Computed values

According to r²SCAN+rVV10, PtO2(010) (Pnnm)/YBO3(100) (Cmcm) has an interface separation energy of 1.41 J/m², a shortest film–substrate distance of 2.07 Å and an interface dipole of 2.48 eV. At the HSE06 level, F substituting for O at the Pt(110)/β-Ga2O3(100) interface (1.89×10¹⁴ per cm²) (remark: the reference site may not be converged; a lone dopant may differ; an idealized interface; the same calculation in r2SCAN failed its lab check on Si and Ge) shows a segregation energy E_seg from the β-Ga2O3 bulk to the interface of -1.58 eV. According to r²SCAN with HSE06 band edges, Ta on α-Ga2O3(11-20) (remark: this method failed its lab check) has an n-type barrier height of 0.47 eV and a p-type barrier height of 4.15 eV. At the r²SCAN+rVV10 level, monolayer WSe2 in contact with TiC(100) shows an energy per unit area to separate the interface into unrelaxed slabs of 0.426 J/m², an interfacial separation d_int of 3.272 Å, a WF of the contact of 4.630 eV and a vacuum level with the sheet relative to that without it of -0.153 eV. According to r²SCAN+rVV10, SrCaGe(100) (Pnma)/ZnTe(110) (F-43m) has an interface separation energy of 1.30 J/m², a shortest film–substrate distance of 2.29 Å and an interface dipole of -2.36 eV. At the r²SCAN level, Si(110) covered by Sc5Si3, with In segregated at the interface shows an interfacial energy γ of 0.76 J/m². At the r²SCAN level, AlGaSb2(110) covered by ScGa2 shows an interfacial energy γ of 0.57 J/m². According to r²SCAN, niobium in copper has a change in stacking fault energy per unit solute concentration of -1.696 mJ/m² per at.%, a pure-metal stacking-fault energy of 51.074 mJ/m² and a ΔV per solute atom of 8.153 Å³.